DFT results

Within DFT-PBEsol, substitutional H on the N site (H_N) in rock salt titanium(III) nitride (remark: not checked against measurements) is found to have a principal value of the isotropic elastic dipole tensor, P (positive = expansive) of -0.7 eV.

Within RPBE, substitutional Fe on the Al site (Fe_Al) in CsCl-type ruthenium monoaluminide (remark: not checked against measurements) is found to have a principal value of the isotropic elastic dipole tensor, P (positive = expansive) of -1.6 eV.

An O interstitial defect (O_i) in metallic silver [#225] (in the lowest-energy configuration along its migration path) was studied in RPBE (remark: a doubtful electronic state; the same calculation in PBEsol missed its lab check), where its principal value of the isotropic elastic dipole tensor, P (positive = expansive) equals 7.2 eV.

Within DFT-r2SCAN, Ge on Mg's site in MgO [Fm-3m] (in its lowest form at each charge) (remark: not checked against measurements) is found to have an isotropic elastic dipole in charge state 0 (positive for lattice expansion) of 9.9 eV.

A substitutional Ru atom (Ru_Ge) in diamond-cubic germanium [#227] (lowest formation energy configuration for each q) was studied in DFT-r2SCAN, where its isotropic elastic dipole in charge state 0 (positive for lattice expansion) equals -1.8 eV.

Within DFT-PBEsol, a Na interstitial defect (Na_i) in c-boron nitride (in the lowest-energy configuration along its migration path) (remark: not checked against measurements) is found to have an elastic dipole P at charge +1, Fermi level at the valence band maximum, with P_ij = P δ_ij (positive for expansion of the host) of 32.1 eV.

Within DFT-r2SCAN, interstitial Zn in 3C-SiC [F-43m] (in the lowest form on its migration path) (remark: not checked against measurements) is found to have an elastic dipole P at charge +2, Fermi level at the valence band maximum, with P_ij = P δ_ij (positive for expansion of the host) of 17.6 eV.

Within DFT-r2SCAN, a monovacancy (V_Nb) in columbium [#229] (remark: the same calculation in PBEsol missed its lab check) is found to have a principal value of the isotropic elastic dipole tensor, P (positive = expansive) of -8.9 eV.

Within DFT-HSE06, a substitutional Pt atom (Pt_Si) in diamond cubic elemental silicon [#227] (lowest formation energy configuration for each q) is found to have an elastic dipole P at charge +2, Fermi level at the valence band maximum, with P_ij = P δ_ij (positive for expansion of the host) of -0.5 eV.

Within DFT-r2SCAN, substitutional Li on the Sc site (Li_Sc) in L12 scandium trialuminide [#221] (remark: not checked against measurements) is found to have a principal value of the isotropic elastic dipole tensor, P (positive = expansive) of -1.5 eV.

Within DFT-r2SCAN, a substitutional Fe atom (Fe_Ta) in elemental tantalum [#229] (remark: the same calculation in PBEsol missed its lab check) is found to have a principal value of the isotropic elastic dipole tensor, P (positive = expansive) of -8.9 eV.

Within DFT-r2SCAN, substitutional Y on the Zr site (Y_Zr) in rock salt zirconium(III) nitride [#225] (remark: not checked against measurements) is found to have a principal value of the isotropic elastic dipole tensor, P (positive = expansive) of 6.7 eV.

Substitutional Zr on the Al site (Zr_Al) in B2 nickel monoaluminide [#221] was studied in RPBE (remark: not checked against measurements), where its principal value of the isotropic elastic dipole tensor, P (positive = expansive) equals 9.9 eV.

A substitutional Au atom (Au_W) in body-centered cubic wolfram was studied in RPBE (remark: the same calculation in PBEsol missed its lab check), where its principal value of the isotropic elastic dipole tensor, P (positive = expansive) equals 3.3 eV.

Substitutional Al on the Ni site (Al_Ni) in CaF2-type nickel disilicide was studied in DFT-PBEsol (remark: not checked against measurements), where its principal value of the isotropic elastic dipole tensor, P (positive = expansive) equals 12.6 eV.

Within DFT-HSE06, interstitial Cu in zinc-blende SiGe [F-43m] (an ordered alloy, in its lowest form at each charge) (remark: not checked against measurements) is found to have an elastic dipole P at charge +1, Fermi level at the valence band maximum, with P_ij = P δ_ij (positive for expansion of the host) of 4.2 eV.

A substitutional Na atom (Na_C) in carbon [#227] (lowest formation energy configuration for each q) was studied in DD-r²SCAN, where its isotropic elastic dipole in charge state 0 (positive for lattice expansion) equals 30.4 eV.

Within DFT-PBEsol, a substitutional Ti atom (Ti_Au) in face-centered cubic gold (remark: this method missed its lab check) is found to have a principal value of the isotropic elastic dipole tensor, P (positive = expansive) of -1.5 eV.

Within DFT-r2SCAN, a substitutional Cd atom (Cd_Ir) in fcc iridium (remark: the same calculation in PBEsol missed its lab check) is found to have a principal value of the isotropic elastic dipole tensor, P (positive = expansive) of 9.3 eV.

Within RPBE, a substitutional Ni atom (Ni_Rh) in face-centered cubic elemental rhodium (remark: the same calculation in PBEsol missed its lab check) is found to have a principal value of the isotropic elastic dipole tensor, P (positive = expansive) of -3.7 eV.

Within DFT-r2SCAN, a substitutional Zn atom (Zn_Cu) in copper [#225] (remark: the same calculation in PBEsol missed its lab check) is found to have a principal value of the isotropic elastic dipole tensor, P (positive = expansive) of 1.9 eV.

Substitutional O on the P site (O_P) in zinc blende indium monophosphide [#216] (lowest formation energy configuration for each q) was studied in DFT-HSE06, where its isotropic elastic dipole in charge state 0 (positive for lattice expansion) equals -8.3 eV.

An O interstitial defect (O_i) in fcc platinum (in the lowest-energy configuration along its migration path) was studied in RPBE (remark: the same calculation in PBEsol missed its lab check), where its principal value of the isotropic elastic dipole tensor, P (positive = expansive) equals 19.1 eV.

Within DFT-r2SCAN, substitutional Ge on the Ti site (Ge_Ti) in rock salt titanium(IV) carbide [#225] (remark: not checked against measurements) is found to have a principal value of the isotropic elastic dipole tensor, P (positive = expansive) of 0.7 eV.